Simulation summary

| Compound | Space group | Case | Method | Result | experimental value |
|---|---|---|---|---|---|
| cubic silver magnesium fluoride (Ag₂Mg₂F₇) | Fd3̄m | - | r²SCAN, with independent particles | k_film(193 nm) 0.19; film refractive index at 193 nm 1.53 | - |
| tetragonal rutile O₂Sn | - | temperature: 300 | PBEsol | largest eigenvalue of the κl tensor at room temperature (Peierls–Boltzmann equation, DFT-PBEsol) 49.94 W/m·K; average κL at room temperature without isotope scattering (PBEsol, phonon BTE) 40.27 W/m·K; relative contribution of four-phonon processes to the scattering of heat-carrying modes at room temperature, from the Boltzmann transport equation with the PBEsol functional 5.8 %; phonon mean free path at 50% cumulative lattice thermal conductivity at room temperature (BTE, PBEsol) 69.3 nm; phonon thermal conductivity in the a direction at room temperature from the BTE with PBEsol force constants 32.43 W/m·K; κL along b at room temperature (BTE, PBEsol) 32.43 W/m·K | thermal conductivity = 55 W/(m K) (rutile, in the basal plane) |
| chalcopyrite CuGaS₂ | - | - | self-consistent phonons (a learned potential corrected by r²SCAN, on DFT's structure as the potential relaxed it when warm) | SCPH stabilisation temperature with a machine-learned force field corrected to the r2SCAN level 0.0 K; anharmonicity measure σ^A at room temperature without zero-point motion (SCPH, r2SCAN-corrected potential) 0.24; static ω of the softest cell-doubling phonon (T = 300 K, SCPH, r²SCAN-corrected ML potential) 68 cm^-1; static frequency of the lowest-lying zone-centre optic mode at room temperature by SCPH with an interatomic potential corrected to the r2SCAN level 79 cm^-1; lowest optical ω_static(Γ), if polar (SCPH, 300 K, r2SCAN-corrected MLP) 79 cm^-1; minimum static SCPH frequency in the supercell at room temperature with a machine-learned potential corrected to r2SCAN 47 cm^-1 | - |
| KZn4P3 | R-3m | temperature: 300, doping: 20 | scattering in proportion to the density of states in r²SCAN | thermopower at room temperature for electron doping of 10²⁰ cm⁻³ in the DOS scattering model -186 μV K⁻¹; Seebeck coefficient at room temperature and a hole concentration of 10²⁰ cm⁻³ (scattering rate proportional to the DOS) 102 μV K⁻¹ | - |
| tetragonal cesium copper selenide (CsCu₄Se₃) | P4/mmm | - | PBEsol | theoretical density 6.42 g/cc; ΔE vs. competing phases 27 meV/atom; total DOS at the Fermi energy 0.39 per eV per atom | - |
| tetragonal molybdenum nitride (Mo₂N) | I4₁/amd | - | r2SCAN | theoretical density 9.53 g/cc; ΔE vs. competing phases 44 meV/atom; atomization energy per atom 5.67 eV/atom; total DOS at the Fermi energy 0.68 per eV per atom | density = 9.3 g/cm³ (β, tetragonal) |
| hexagonal Hf-Zr compound HfZr₇ | P6̄m2 | (202̄1) slab | r2SCAN | surface formation energy 1.76 J m-2 | - |
| KNiIO6 | P312 | - | Boltzmann equation in r²SCAN+U | lattice thermal conductivity anisotropy κ_max/κ_min at room temperature (r2SCAN+U, BTE) 8.05; κ_lat along the lowest-conductivity axis (T = 300 K, BTE, r²SCAN+U) 1.58 W/m·K; mean phonon Γ/ω (r2SCAN+U, 300 K) 1.0 %; r2SCAN+U BTE lattice thermal conductivity κ_lat at room temperature, averaged over x, y and z 9.01 W/m·K | - |